crystal  symmetry  method  remark  formation energy referenced to the P3̄m1 phases of Cu₃Ru₃Ir₂ and Cu₃Ru₃Nb₂ [meV atom⁻¹]
Cu₆Ru₆Nb₃Ir  P3m1, trigonal  OFR2  doubtful: it includes the strain energy of another functional's geometry  21.73